First-principles data

We ran transition-state theory on r²SCAN+rVV10 on the reaction [C6H5N]H* + SiH2(NEt2)2 → [C6H5N]SiH2(NEt2)* + HNEt2 (SiH2(NEt2)2 = bis(diethylamino)silane) at a full inhibitor layer of aniline (bound by aniline → C6H6N* + ½ H2; 5.4 per nm²), less one molecule per cell, on clean (111) facet of Cu (1.48 nm² supercell, gas pressure 10 Pa) (remark: not checked against measurements; a higher saddle may lie on the way; an unconfirmed saddle; with estimated vibrations) and found that its log10 of the frequency factor for reaction of the adsorbed molecule in s⁻¹ at 250 °C is 12.2 and its base-10 logarithm of the unimolecular rate constant from the adsorbed state in s⁻¹ at 250 °C is -10.6.
We ran transition-state theory on r²SCAN+rVV10 on the reaction O-H* + Hf(MeCp)2Me(OMe) → O-Hf(MeCp)2(OMe)* + CH4 (Hf(MeCp)2Me(OMe) = methoxo(methyl)bis(methylcyclopentadienyl)hafnium) on (101)-oriented α-cristobalite SiO$_{2}$ with single ≡Si–OH groups at a surface concentration of 4.9 nm⁻² (1.63 nm² supercell, gas pressure 10 Pa) (remark: this method missed its lab check on sticking probabilities; an upper limit; with estimated vibrations) and found that its log10 of the frequency factor for reaction of the adsorbed molecule in s⁻¹ at 250 °C is 10.8 and its base-10 logarithm of the unimolecular rate constant from the adsorbed state in s⁻¹ at 250 °C is 3.2.
When the reaction Ru(C6H6)(chd·H)* + H2 → RuH(C6H6)* + chd·H2 on amorphous Al2O3 with 7.2 OH per nm², carrying the product of O-H* + Ru(C6H6)(chd) → O-Ru(C6H6)(chd·H)* (1.11 nm² cell, gas at 10 Pa) is calculated with transition-state theory on r²SCAN+rVV10 (remark: not checked against measurements; a higher saddle may lie on the way; a lower path may exist; one patch of a glass that a learned potential made; the slab has a lower form), the log10 of the frequency factor for reaction of the adsorbed molecule in s⁻¹ at 250 °C is 10.9 and the base-10 logarithm of the unimolecular rate constant from the adsorbed state in s⁻¹ at 250 °C is 4.4.
When the reaction MoCl5 → MoCl4* + Cl* at a full inhibitor layer of phenol (bound by phenol → C6H5O* + ½ H2; 2.7 per nm²) on clean (110) facet of W (1.48 nm² supercell, gas pressure 10 Pa) is calculated with transition-state theory on r²SCAN+rVV10 (remark: not checked against measurements; a higher saddle may lie on the way; the inhibitors move aside, over an unknown barrier; with estimated vibrations), the log10 of the frequency factor for reaction of the adsorbed molecule in s⁻¹ at 400 °C is 13.2 and the base-10 logarithm of the unimolecular rate constant from the adsorbed state in s⁻¹ at 400 °C is 3.9.
We ran transition-state theory on r²SCAN+rVV10 on the reaction Ru(tmm)(CO)3 → Ru(tmm)(CO)2* + CO (Ru(tmm)(CO)3 = tricarbonyl(trimethylenemethane)ruthenium) on hydroxyl-covered hexagonal La$_{2}$O$_{3}$(0001) (OH coverage 10.0 nm⁻²) (1.20 nm² supercell, gas pressure 10 Pa) (remark: this method missed its lab check on sticking probabilities; a lower path may exist; includes a rearrangement of the surface; other bonds change too; the slab has a lower form; the surface has many forms, and lower ones may exist; with estimated vibrations) and found that its log10 of the frequency factor for reaction of the adsorbed molecule in s⁻¹ at 250 °C is 11.9 and its base-10 logarithm of the unimolecular rate constant from the adsorbed state in s⁻¹ at 250 °C is -2.9.
We ran transition-state theory on r²SCAN+rVV10 on the reaction O-H* + Ru(EtCp)2 → O-Ru(EtCp)* + EtCpH (Ru(EtCp)2 = bis(ethylcyclopentadienyl)ruthenium) at a full inhibitor layer of butylphosphonic acid (bound by BuPO3H2 + OH* → PC4H10O3* + H2O; 3.8 per nm²), less one molecule per cell, on non-crystalline RuO$_{2}$ skin on Ru(0001) carrying 3.8 OH groups per nm² (native oxide of ruthenium, modelled) (1.57 nm² supercell, gas pressure 10 Pa) (remark: not checked against measurements; from a constrained structure, not a true saddle; one patch of a glass that a learned potential made; the reference layer relaxed to a lower form; with estimated vibrations) and found that its log10 of the frequency factor for reaction of the adsorbed molecule in s⁻¹ at 250 °C is 12.6 and its base-10 logarithm of the unimolecular rate constant from the adsorbed state in s⁻¹ at 250 °C is -39.8.
We ran transition-state theory on r²SCAN+rVV10 on the reaction MoOF3* + H2 → MoHF3(OH)* on wurtzite CoO(0001) with 5.7 bridging OH per nm² (a model of cobalt's native oxide), carrying the product of MoOF4 → MoOF3* + F* (1.40 nm² cell, gas at 10 Pa) (remark: not checked against measurements; the precursor's own reaction is doubtful; with estimated vibrations) and found that its log10 of the frequency factor for reaction of the adsorbed molecule in s⁻¹ at 250 °C is 11.3 and its base-10 logarithm of the unimolecular rate constant from the adsorbed state in s⁻¹ at 250 °C is -3.0.
We ran transition-state theory on r²SCAN+rVV10 on the reaction HfCp(NMe2)3 → Hf(C5H5)(NMe2)2* + NMe2* (with further changes of bonds; HfCp(NMe2)3 = (cyclopentadienyl)tris(dimethylamido)hafnium) on a-InGaZnO$_{4}$ with an OH site density of 6.9 sites/nm² (1.16 nm² supercell, gas pressure 10 Pa) (remark: this method missed its lab check on sticking probabilities; a lower path may exist; crowded by its periodic images; one patch of a glass that a learned potential made; the slab has a lower form; with estimated vibrations) and found that its log10 of the frequency factor for reaction of the adsorbed molecule in s⁻¹ at 250 °C is 13.4 and its base-10 logarithm of the unimolecular rate constant from the adsorbed state in s⁻¹ at 250 °C is 2.0.